Q: What does DFT (r2SCAN) give for electron self-trapping in CaO₂ [C2/c]?
A: The trapping energy E_trap is 2.32 eV, the depth of the level below the bottom of the conduction band is 4.00 eV, the distortion energy E_dist is 1.68 eV and the migration barrier is 0.44 eV.

Q: What does DFT (r2SCAN) give for the (0001) surface of SrPdWO6 [P312] (ending in half a plane of Sr over 3 O, from the bulk band edges)?
A: The VBM depth below vacuum is 4.30 eV.

Q: What does r2SCAN+rVV10 give for BaCuAl [P4/nmm]?
A: The strain ε of the layer when freed from the bulk is 0.0 %, the layer-to-layer distance in the crystal is 9.76 Å and the minimum interlayer atom–atom distance is 4.92 Å.

Task: estimate the hybrid DFT (HSE06) result for the Cr interstitial in tetragonal ZrO₂ (remark: further charges may be stable).
Answer: E(5+/4+) - E_VBM 1.27 eV, E_CBM - E(5+/4+) 4.44 eV, E(4+/3+) - E_VBM 1.43 eV, E_CBM - E(4+/3+) 4.29 eV, E(3+/1+) - E_VBM 3.91 eV and E_CBM - E(3+/1+) 1.81 eV